Calculated properties

Task: estimate the transition-state theory with Eckart tunneling on ωB97M-V//ωB97X-D3(BJ) result for the gas-phase formation of TiClF3 and HCl from TiCl2F2 and HF by protonolysis (remark: this method missed its lab check on rates).
Answer: log10 of the rate constant in cm³ molecule⁻¹ s⁻¹ (100 °C, high-pressure limit) -16.7, log10 of the rate constant in cm³ molecule⁻¹ s⁻¹ (200 °C, high-pressure limit) -15.9, log10 of the rate constant in cm³ molecule⁻¹ s⁻¹ (300 °C, high-pressure limit) -15.4 and log10 of the rate constant in cm³ molecule⁻¹ s⁻¹ (400 °C, high-pressure limit) -15.0